Simulation summary

Compound  System  Method  Result
aqueous [RuO2(C2H3O2)(OH)(H2O)]  trigonal bipyramidal, triplet, ligand bound by 1 carboxyl O; ligand, in any protonation state: acetate  ωB97M-V/SMD//B3LYP-D4 with no outer waters  net atomic charge of ruthenium from intrinsic atomic orbitals 1.78 e; intrinsic atomic orbital charge on the acetate ligand -0.51 e; IAO charge q(O_oxo), mean per ligand -0.53 e; IAO charge on the hydroxide ligand -0.41 e; aqua ligand charge (IAO) 0.21 e; maximum hydrogen IAO charge 0.452 e
aqueous [Ru(C2H3N3)2(OH)(H2O)3]²⁺  octahedral, doublet, ligand bound by 2 ring N, protonated at ring N ×2; ligand, in any protonation state: 1,2,4-triazole  ωB97M-V/SMD//B3LYP-D4 with no outer waters  net atomic charge of ruthenium from intrinsic atomic orbitals 1.25 e; mean intrinsic atomic orbital charge per 1,2,4-triazole ligand 0.36 e; IAO charge per coordinated H2O (avg.) 0.16 e; IAO charge on the hydroxide ligand -0.46 e; maximum hydrogen IAO charge 0.446 e; atomic spin population of ruthenium 0.84